Simulation summary

With PBEsol, we obtain for rhombohedral ordered Mg<sub>0.5</sub>Hg<sub>0.5</sub>Se (R-3m) a ρ<sub>calc</sub> of 7.259 g/cm³, a mean nearest-neighbour (NN) spacing of 2.773 Å, an a of 3.967 Å, a lattice parameter c of 19.28 Å and an average distance from the Hg site to its 6 nearest neighbors of 2.849 Å.